Crystal; Space group; Case; Functional; Remark; ΔE_f [eV]
NbTi4N5; R-3m; neutral Ti-on-Nb antisite defect, 40-atom cell, chemical potentials of the pure elements; GGA-PBEsol; -; -1.42
Ca2AsCl; P3m1; neutral Cl vacancy defect, +1.5% biaxial strain in the (0001) plane of the ordered structure, 36-atom supercell, referenced to the pure elements; PBE+D4; doubtful: it includes the strain energy of another functional's geometry; 4.87
W3GeSi5; Fmm2; neutral Si vacancy (next to 1 Ge, 4 Si and 5 W), 27-atom cell, from the pure elements; LDA; doubtful: it includes the strain energy of another functional's geometry; 2.80
NaTh3; Pm-3m; neutral Th interstitial, 32-atom cell, Na-rich; GGA-PBEsol; doubtful; 0.57
HfTi2CN2; I4/mmm; neutral H interstitial, 30-atom cell, chemical potentials of the pure elements; PET-MAD-S 1.6 (machine-learned potential); -; 1.60
In2AlGaO6; R3; neutral Al vacancy, 40-atom cell, from the pure elements; GGA-PBE; doubtful: it includes the strain energy of another functional's geometry; 12.22
Al2Ga3In3N8; Cm; neutral In vacancy defect (site 3 of 3), 32-atom cell, chemical potentials of the pure elements; PET-OMat-S+D3(BJ) (machine-learned potential); -; 5.80
Na2CdPb; F-43m; neutral Cd vacancy, 32-atom cell, from the pure elements; r²SCAN; doubtful: it includes the strain energy of another functional's geometry; 0.61
In3AsSb2; P3m1; neutral Sb vacancy defect (site 1 of 2), 24-atom cell, chemical potentials of the pure elements; PET-OMat-S (machine-learned potential); -; 1.90
Cu3Ba2LuO6; P4/mmm; neutral native Lu interstitial, 48-atom cell, chemical potentials of the pure elements; GGA-PBEsol; -; -0.67
MoTi4N5; C2/m; neutral Ti vacancy defect (site 1 of 2), 30-atom cell, chemical potentials of the pure elements; GGA-PBEsol; -; 3.34
zincblende zinc sulfide; F-43m; neutral native S interstitial, 32-atom supercell, Zn-rich conditions; GGA-PBEsol; -; 3.98
SiAl7; P4/mmm; neutral Al-on-Si antisite defect, 32-atom supercell, Si-rich conditions; GGA-PBEsol; -; -0.33
Al2GaN3; P3m1; neutral Al vacancy defect (site 1 of 4), 48-atom cell, chemical potentials of the pure elements; GGA-PBE; -; 8.74
ordered Si0.5Ge0.25Sn0.25; P3m1; neutral Si-on-Sn antisite defect, 36-atom cell, chemical potentials of the pure elements; r²SCAN; -; -0.38
ordered InSe0.75S0.25; P3m1; neutral Se vacancy defect (site 2 of 3), 32-atom cell, chemical potentials of the pure elements; PBE+D3(BJ); -; 2.28
AcH2; Fm-3m; neutral H vacancy, 48-atom cell, H-rich; r²SCAN; -; 1.50
Cu7InO4; C2/m; neutral Cu vacancy defect (site 4 of 4), 24-atom cell, chemical potentials of the pure elements; r²SCAN; -; 0.52
In3Ga4AlP8; Pm; neutral In vacancy (site 1 of 3), 32-atom cell, from the pure elements; r²SCAN; -; 4.40
Zn4CdMgO6; P1; neutral Zn vacancy defect (site 2 of 4), 24-atom cell, chemical potentials of the pure elements; GGA-PBE; -; 5.45
Pb6SSe3Te2; P3m1; neutral S vacancy defect, 48-atom cell, chemical potentials of the pure elements; SevenNet-0 (machine-learned potential); -; 1.35
AlScY2O6; R-3; neutral Al vacancy defect, 40-atom cell, chemical potentials of the pure elements; GGA-PBEsol; -; 12.21
tin carbide; P6_3mc; neutral H interstitial, 32-atom supercell, Sn-rich conditions; GGA-PBEsol; -; 1.82
Al5GaSb6; Cm; neutral Sb vacancy defect (site 6 of 6), 36-atom cell, chemical potentials of the pure elements; r²SCAN; doubtful: it includes the strain energy of another functional's geometry; 3.74